Q: What does HSE give for the (001) surface of Li2Cu2TiS4 (I-42m) (5.6 Å film)?
A: The computed Eg^dir is 3.115 eV.

Task: estimate the SCAN+rVV10 result for the (11-20) surface of LiVSe2 (R3m) (6.7 Å film).
Answer: computed Eg^dir 0.532 eV

Q: What does HISS give for a (1 0 0)-oriented Mg2HgZn2Te5 surface (Imm2) (4.4 Å thick film)?
A: The computed Eg^dir is 3.285 eV.

Q: What does r2SCAN+SOC give for a (10-10)-oriented KSrSb surface (P6_3/mmc) (10.0 Å thick film) (remark: doubtful: the gap is so narrow that the bands may be crossed or inverted)?
A: The computed Eg^dir is 0.128 eV.